bare Si0.5Ge0.5(100), with buckled dimers (p(2×2)), I atom (in H2ISi; bonded to Si, and to Si of the surface) of reacted SiH2I2 (split into H2ISi (on Ge and Si) and I (on Si)), coverage 0.82 per nm² | r2SCAN+rVV10 (remark: one random arrangement of the alloy; other products may be lower) | bond length I-Si 2.56 Å | bond length I-Si (to the surface) 2.77 Å | height above the adsorbate-free surface's top heavy atom 1.7 Å
clean α-Al2O3(0001) surface, I atom (bonded to Si, and to Al of the surface) of intact adsorbed SiH2I2, adsorption density 0.73 nm⁻² | r2SCAN+rVV10 (remark: at best metastable, as a reacted form is lower) | bond length I-Si 2.62 Å | bond length I-Al (to the surface) 2.90 Å | height above the adsorbate-free surface's top heavy atom 2.8 Å